First-principles data

| Crystal | Symmetry | Case | Theory | Remark | Bulk modulus [GPa] |
|---|---|---|---|---|---|
| BiLu3O6 | R-3, No. 148 | - | SevenNet-0 (machine-learned potential) | - | 139 |
| CaMn2Rb2Te4 | C2/m, No. 12 | - | PET-OMat-S (machine-learned potential) | - | 19 |
| Hf6N6TeS2 | P-31m | - | GGA-PBEsol | - | 167 |
| ScPtAgAl | F-43m | - | r²SCAN | - | 138 |
| Ge3Hg4Sr | P4/mmm, No. 123 | - | MACE-MPA-0 (machine-learned potential) | - | 39 |
| La2Mg5Si3 | P4mm, No. 99 | - | PET-MAD-S 1.6 (machine-learned potential) | - | 60 |
| CdFe2Ti | P4/mmm, No. 123 | - | r²SCAN | doubtful | 102 |
| Br2Ga | P-3m1, No. 164 | - | rev-vdW-DF2 | - | 22 |
| Ti6CrCo5 | Cmmm | - | GGA-PBEsol | - | 183 |
| Cr6InP | Pm-3, No. 200 | at the lattice parameters of Cr6AlP | HSEsol | - | 325 |
| Mn6NO | R-3 | - | SevenNet-l3i5 (machine-learned potential) | not the ground state | 160 |
| SrCu2Se2 | C2/c | - | PET-OMat-S (machine-learned potential) | - | 46 |
| YScInN3 | Imm2 | - | PET-OMAD-S+D3(BJ) (machine-learned potential) | - | 185 |
| MgHf4N5 | Immm | - | PET-MAD-S 1.6 (machine-learned potential) | - | 230 |
| CLa3P | Cmcm, No. 63 | - | PET-OMAD-S (machine-learned potential) | - | 70 |
| AgSe2Y | R-3m, No. 166 | - | rVV10 | - | 60 |
| AgLu2O6Sc | P-1, No. 2 | - | SevenNet-0 (machine-learned potential) | - | 136 |
| La2SmAg | I4/mmm | - | MACE-MPA-0 (machine-learned potential) | not the ground state | 37 |
| In3Ni4SbSn2 | P3m1, No. 156 | - | PET-OMat-S (machine-learned potential) | - | 85 |
| Bi2Se2Te | Pm, No. 6 | - | r²SCAN+D3(BJ) | - | 31 |
| Na2PdBr6 | R-3 | - | LDA | - | 29 |
| Pb4SeTe4Zn | I4/mmm, No. 139 | - | SevenNet-l3i5 (machine-learned potential) | - | 25 |
| Al2CSi | R-3m, No. 166 | - | GGA-PBEsol | - | 123 |
| GeIn2Te | I-42d, No. 122 | - | PET-OMat-S (machine-learned potential) | - | 34 |